First-principles data

Compound & System & Functional & Remark & Gibbs energy of the reactant complex relative to the separated reactants (25 °C) [kJ/mol] & Gibbs energy of the first transition state relative to the separated reactants (Si-F forms, 25 °C) [kJ/mol] & Gibbs energy of the first intermediate relative to the separated reactants (adduct, 25 °C) [kJ/mol] & Gibbs energy of the second transition state relative to the separated reactants (H transfer, 25 °C) [kJ/mol] & Gibbs energy of the second intermediate relative to the separated reactants (adduct, 25 °C) [kJ/mol] & Gibbs energy of the third transition state relative to the separated reactants (Si-O forms and H transfer, 25 °C) [kJ/mol] \\
\hline
the aqueous cleavage of the Si-O bond of Si(NH2)3-OSiH3 (a cluster model of silicon oxynitride) by HF2⁻ with NH4⁺ & 3 further explicit waters, etchant at 1 mol/L, its parts already together, associative path & LC-ωPBE-D3(BJ)/SMD//B3LYP-D4 & this method missed its lab check & 15.1 & 18.6 & -37.5 & -24.0 & -26.9 & 9.3 \\